Task: estimate the r2SCAN result for an O atom (bonded to 1 In, 1 Ga and 1 Zn at 1.88 to 2.01 Å) in a-InGaZnO$_4$ (low density, 5.24 g/cc) (pristine, quenched model 2) (remark: such values missed their lab check; a learned potential made the glass).
Answer: quadrupole coupling C_Q of ¹⁷O -4.50 MHz and field-gradient asymmetry η 0.64